rev-vdW-DF2 predicts that the band of the O-H stretch of hydrogen-bonded OH bonded to Si (the 3rd highest in wavenumber of 3 such; one mode per cell) at the reacting site before the step O-H* + HfCl4 → O-HfCl3* + HCl on amorphous SiO₂ surface carrying 4.1 × 10¹⁴ OH/cm² (1.5 nm² per periodic cell) (remark: not checked against measurements; one small patch, and a learned potential made the glass) has an IR intensity per cell with the field normal to the surface of 31 km/mol.

LAK on r²SCAN geometries predicts that an In atom (bonded to 5 O; to 6 O without the defect; 3.98 Å from the defect) at an O vacancy holding one H (charge +1; as H on metal; the missing O was bonded to 2 Ga and 1 Zn; nearest metals Ga at 1.8 Å, Ga at 2.0 Å, Zn at 2.7 Å, Zn at 2.9 Å and Zn at 3.2 Å) in amorphous InGaZnO4 (cooled at 3 K/ps) (remark: such values missed their lab check, which had only other elements; a learned potential made the glass) has a ¹¹⁵In C_Q of -409 MHz.

transition-state theory on r²SCAN+rVV10 gives the reaction [C5H14NSi]* + InMe3 → Me* + [C5H14NSi]InMe2* (InMe3 = trimethylindium) at a full inhibitor layer of (dimethylamino)trimethylsilane (bound by SiMe3(NMe2) → SiC5H14N* + ½ H2; 2.0 per nm²) on clean (110) facet of Mo (A = 1.54 nm², P = 10 Pa) (remark: not checked against measurements; from a constrained structure, not a true saddle; with estimated vibrations) a log10 of the prefactor of the reaction from the adsorbed state in s⁻¹ at 250 °C of 10.8 and a base-10 logarithm of the unimolecular rate constant from the adsorbed state in s⁻¹ at 250 °C of 4.3.

hybrid DFT (HSE06) gives interstitial H next to interstitial O in monoclinic HfO2 in P21/c (in its lowest form at each charge) (remark: not checked against measurements) a ΔE_f (q = -1, E_F = E_VBM) at a hydrostatic volume change ΔV/V_0 = -1.5% of 108 meV, a ΔE_f (q = -1, E_F = E_VBM) at a hydrostatic volume change ΔV/V_0 = +1.5% of -77 meV, a change in defect formation energy at -2% biaxial strain in the (001) plane for charge state -1, with the Fermi level at the VBM of 112 meV, a change in defect formation energy at +2% biaxial strain in the (001) plane for charge state -1, with the Fermi level at the VBM of -37 meV, a ΔE_f (q = -1, E_F = E_VBM) at -1% strain under uniaxial stress along [100] of 7 meV and a ΔE_f (q = -1, E_F = E_VBM) at +1% strain under uniaxial stress along [100] of 0 meV.

harmonic transition-state theory on optB88-vdW//rev-vdW-DF2 gives the surface reaction NH₃(ads) → NH₂(ads) + H(ads) on Ru(0001) precovered with 1.9 ethylcyclopentadienyl groups per nm² (slab cell with a surface area of 1.59 nm²) (remark: the same calculation in rev-vdW-DF2 missed its lab check on clean surfaces' barriers) a log10(k_1/s⁻¹), forward step, T = 200 °C of 3.1, a log10(k_1/s⁻¹), forward step, T = 300 °C of 4.9, a log10(k_1/s⁻¹), forward step, T = 400 °C of 6.1, a log10 of the site-normalized backward rate constant in s⁻¹ at unit coverages, 300 °C of 1.9 and a log10(reaction probability per collision from the gas) at 300 °C, site blocking by the layer ignored of -4.6.